- Ti2Ru4IrAl3 (P4mm, No. 99): DFT (PBEsol) (remark: doubtful: the k-mesh, or the interpolation on it, may be too coarse) density of states within about 0.2 eV of the Fermi energy 0.482 states/eV per atom
- Ruddlesden-Popper Ba3Zr2S7 (I4/mmm, No. 139): DFT (PBEsol) directionally averaged hole effective mass (harmonic mean) 0.764 m0
- FePtNi4 (P3m1, No. 156), +0.5% biaxial strain in the (0001) plane: DFT (PBEsol) total magnetic moment per atom 0.9 μB per atom
- TiNbN2 (P4/mmm, No. 123), +0.8% biaxial strain in the (110) plane: CHGNet 0.3.0 (machine-learned potential) mean atomic volume 10 Å³ per atom